First-principles data

tetragonal Ca$_{2}$Ag$_{8}$BiSb [P-4m2, #115]
functional: r²SCAN
formation energy: -0.23 eV/atom

trigonal LaRh$_{2}$O$_{6}$ [P-31m, #162]
functional: MS0
calculated E$_{g}$: 0.00 eV

orthorhombic V$_{11}$Mn [Immm, #71]
functional: r2SCAN+rVV10
density of states N(E) averaged over approximately E$_{F}$ ± 0.4 eV: 1.379 states/eV per atom

hexagonal CsAcS$_{2}$ [P6$_{3}$/mmc, #194]
functional: r²SCAN
formation energy: -2.18 eV/atom

hexagonal Ba$_{5}$Ga$_{6}$ [P-6m2, #187]
functional: r²SCAN
bulk modulus B: 30 GPa

stannite Cu$_{2}$CdSnS$_{4}$ [I-42m, #121], +0.5% [110] uniaxial strain
functional: PBEsol
calculated E$_{g}$: 0.00 eV
experimental value: unstrained Cu2CdSnS4 (tetragonal, I-42m): band gap 1.38 eV

triclinic C$_{2}$H$_{8}$ClNOGe [P-1, #2], with the lattice vectors of C$_{2}$H$_{8}$ClNOSi
functional: r2SCAN+rVV10
calculated E$_{g}$: 4.50 eV

Ruddlesden-Popper Ba$_{2}$ZrO$_{4}$, sheared by +3% between the [001] and [100] axes
functional: vdW-DF2
remark: doubtful
m$_{e}$*: 0.61 m_0